compound & system & theory & remark & result \\
\hline
In-Ga-Zn oxide (amorphous, 1:4:1 metal atomic ratio) & Ga atom (bonded to 4 O; 2.81 Å from the defect) at an O vacancy holding two H (charge +2; as one H on metal and a hydroxyl; the missing O was bonded to 3 Ga; nearest metals Ga at 1.5 Å, Zn at 2.9 Å, Ga at 3.0 Å, Ga at 3.0 Å and Ga at 3.0 Å) & DFT-r2SCAN & not checked against measurements; a learned potential made the glass; includes a lasting rearrangement of the glass; without the cell's charged background, about 0.2 eV higher per unit of positive charge; with the core hole its sign may differ & initial-state Ga 1s binding-energy shift (relative to its element's mean in the defect-free film) 0.25 eV; initial-state Ga 1s binding-energy shift (relative to the same atom without the defect) 0.12 eV \\
amorphous-phase Ga$_2$O$_3$ & Ga atom (neighbours O at 1.86, 1.87 and 1.88 Å; H at 1.62 Å; nearest metal Ga at 3.03 Å; 1.62 Å from the defect) at an O vacancy holding two H (charge +2; as one H on metal and a hydroxyl; the missing O was bonded to 3 Ga; nearest metals Ga at 1.7 Å, Ga at 2.1 Å, Ga at 2.9 Å, Ga at 3.3 Å and Ga at 3.4 Å) & DFT-r2SCAN & not checked against measurements; a learned potential made the glass; without the cell's charged background, about 0.2 eV higher per unit of positive charge; with the core hole its sign may differ & initial-state Ga 1s binding-energy shift (relative to its element's mean in the defect-free film) 0.69 eV; initial-state Ga 1s binding-energy shift (relative to the same atom without the defect) 0.43 eV \\
amorphous Ga-Zn-O with Ga:Zn = 5:1 & Ga atom (bonded to 4 O; 3.10 Å from the defect) at interstitial H (charge +1; as a hydroxyl; nearest metals Ga at 2.3 Å, Ga at 2.8 Å, Ga at 2.9 Å, Zn at 2.9 Å and Ga at 3.1 Å) & DFT-r2SCAN & not checked against measurements; a learned potential made the glass; without the cell's charged background, about 0.2 eV higher per unit of positive charge; with the core hole its sign may differ & initial-state Ga 1s binding-energy shift (relative to its element's mean in the defect-free film) 0.28 eV; initial-state Ga 1s binding-energy shift (relative to the same atom without the defect) 0.04 eV \\
In-Ga-Zn oxide (amorphous, 1:2:1 metal atomic ratio) & Ga atom (neighbours O at 1.83, 1.83, 1.87 and 1.90 Å; nearest metal Ga at 3.10 Å), quenched sample no. 5, free of defects & DFT-r2SCAN & not checked against measurements; a learned potential made the glass & initial-state Ga 1s binding-energy shift (relative to its element's mean in the defect-free film) 0.20 eV \\
amorphous In-Ga-O with In:Ga = 1:5 & Ga atom (bonded to 4 O; to 5 O without the defect; 3.94 Å from the defect) at an O vacancy holding one H (charge +1; as H on metal; the missing O was bonded to 1 In and 2 Ga; nearest metals Ga at 1.7 Å, In at 2.2 Å, Ga at 2.8 Å, Ga at 3.0 Å and Ga at 3.3 Å) & DFT-r2SCAN & not checked against measurements; a learned potential made the glass; includes a lasting rearrangement of the glass; without the cell's charged background, about 0.2 eV higher per unit of positive charge; with the core hole its sign may differ & initial-state Ga 1s binding-energy shift (relative to its element's mean in the defect-free film) -0.34 eV; initial-state Ga 1s binding-energy shift (relative to the same atom without the defect) -0.09 eV \\
amorphous Ga-Zn oxide (Ga:Zn = 2:1) & Ga atom (bonded to 4 O; 3.26 Å from the defect) at an O vacancy (charge +2; the missing O was bonded to 3 Ga; nearest metals Ga at 2.7 Å, Ga at 2.7 Å, Ga at 3.3 Å, Zn at 3.3 Å and Ga at 3.3 Å) & DFT-r2SCAN & not checked against measurements; a learned potential made the glass; without the cell's charged background, about 0.2 eV higher per unit of positive charge; with the core hole its sign may differ & initial-state Ga 1s binding-energy shift (relative to its element's mean in the defect-free film) -0.10 eV; initial-state Ga 1s binding-energy shift (relative to the same atom without the defect) -0.14 eV \\
amorphous In-Ga-O with In:Ga = 1:2 & Ga atom (bonded to 5 O; 3.14 Å from the defect) at interstitial H (charge -1; as H on metal; nearest metals Ga at 1.5 Å, Ga at 2.5 Å, Ga at 3.0 Å, Ga at 3.1 Å and Ga at 3.3 Å) & DFT-r2SCAN & not checked against measurements; a learned potential made the glass; usually not the lowest form at this charge; without the cell's charged background, about 0.2 eV higher per unit of positive charge; with the core hole its sign may differ & initial-state Ga 1s binding-energy shift (relative to its element's mean in the defect-free film) 0.20 eV; initial-state Ga 1s binding-energy shift (relative to the same atom without the defect) 0.09 eV \\
amorphous Ga-Zn-O with Ga:Zn = 1:2 & Ga atom (bonded to 4 O; 3.89 Å from the defect) at an O vacancy holding two H (charge 0; as two H on metals; the missing O was bonded to 1 Ga and 3 Zn; nearest metals Ga at 1.7 Å, Zn at 2.2 Å, Zn at 2.4 Å, Zn at 2.5 Å and Zn at 3.3 Å) & DFT-r2SCAN & not checked against measurements; a learned potential made the glass; includes a lasting rearrangement of the glass; with the core hole its sign may differ & initial-state Ga 1s binding-energy shift (relative to its element's mean in the defect-free film) 0.16 eV; initial-state Ga 1s binding-energy shift (relative to the same atom without the defect) 0.08 eV \\